First-principles data

[SevenNet-l3i5 (machine-learned potential)] Pb2SbTaO6 (space group Fm-3m, No. 225) (remark: without LO-TO splitting): top zone-centre optical mode = 716 cm-1